First-principles data

K2CuAlF6 in I4/mmm
functional: r2SCAN
net magnetization: 0.00 μB per atom